Computed values

Calculations on a Si vacancy with added 4 H near the interface of SiO2 on 4H-SiC(11-20) (d = 2.3 Å into 4H-SiC from interface 1) with HSE06 hybrid DFT (remark: one site in one model; the defect moves or rebonds away from this site; its rebonding leaves an atom further out short of a bond; not checked against measurements) yield a binding energy (positive if bound) relative to 4 separate atoms of interstitial H 6.8 Å into the 4H-SiC (Fermi level at the VBM of 4H-SiC) of 5.08 eV and a binding energy (positive if bound) relative to 4 separate atoms of interstitial H 6.8 Å into the 4H-SiC (Fermi level at mid-gap of 4H-SiC) of 14.02 eV.